According to DFT-PBEsol, a neutral interstitial hydrogen atom (H$_{\mathrm{i}}$) in Y$_{2}$LuAlO$_{6}$ (R-3) (30-atom cell, from the pure elements) has a formation enthalpy of 2.70 eV.

According to DFT-r2SCAN, a neutral Cu vacancy in Ni5Cu4 (I4/mmm) (27-atom cell, Ni-rich) has a formation enthalpy of 1.57 eV.